Pt2SiSn (Fdd2, #43), on the lattice of Pt2GeSn
functional: DFT (PBEsol)
mean distance to the nearest neighbour: 2.544 Å
mean distance from the Si site to its 6 nearest neighbours: 2.553 Å

monoclinic BaBiO3 (C2/m, #12), +4.5% uniaxial strain along [001], other dimensions held
functional: DFT (r2SCAN)
mean distance to the nearest neighbour: 2.300 Å
shortest distance from Bi to its first shell of neighbours: 2.141 Å
longest distance from Bi to its first shell of neighbours: 2.359 Å

CaSbO3 (R-3), +4.5% shear strain between [11-20] and [0001]
functional: hybrid DFT (HSE06)
mean distance to the nearest neighbour: 2.082 Å
shortest distance from Ca to its first shell of neighbours: 2.311 Å
longest distance from Ca to its first shell of neighbours: 2.599 Å

AlGa3S4Br4 (Cm, #8), on the lattice of AlGa3S4I4
functional: HSE06+D3
mean distance to the nearest neighbour: 2.277 Å
mean distance from the Br site to its first shell of neighbours: 2.266 Å

Pb2Zn2S3Te (Amm2, #38), on the lattice of Pb2Cd2S3Te
functional: hybrid DFT (HSE06)
mean distance to the nearest neighbour: 2.631 Å
mean distance from the Zn site to its 4 nearest neighbours: 2.586 Å

LaMnSiN (P4/nmm, #129), -3.6% uniaxial strain along [001], other dimensions held
functional: DFT (PBEsol)
mean distance to the nearest neighbour: 2.047 Å
shortest distance from Si to its first shell of neighbours: 1.757 Å
longest distance from Si to its first shell of neighbours: 1.757 Å

TiCu2Zn (P4/mmm, #123), on the lattice of MnCu2Zn
functional: DFT (PBEsol)
mean distance to the nearest neighbour: 2.514 Å
mean distance from the Ti site to its 12 nearest neighbours: 2.631 Å

2H-SnS2, +1.2% shear strain between [1-100] and [11-20]
functional: HSE06+D3
mean distance to the nearest neighbour: 2.548 Å
shortest distance from Sn to its first shell of neighbours: 2.548 Å
longest distance from Sn to its first shell of neighbours: 2.566 Å